| Formula | Symmetry | System | Functional | Remark | Segregation energy per Sn atom from the bulk to the relaxed fracture surface (negative for an embrittler) [eV] | Relative change in relaxed work of separation with respect to the pure crystal [%] |
|---|---|---|---|---|---|---|
| Cu | Fm-3m | decohesion at a (111) layer of tin atoms substituting for copper, Sn coverage 4.52 atoms nm⁻² or 1 per 4 primitive 1×1 cells, no net cell charge, cleavage through a 2.06 Å interlayer gap | r2SCAN | this method missed its lab check | -1.62 | -37.4 |